Computed values

Crystal & Symmetry & Method & Result \\
\hline
Fe$_{3}$Rh$_{4}$Ir$_{2}$ intermetallic & C2/m & HSE & calculated band gap 0.00 eV \\
Mg$_{4}$NiZn intermetallic & I4/mcm & r²SCAN & nearest neighbours (Mg–Ni) 2.66 Å; nearest neighbours (Ni–Zn) 2.72 Å \\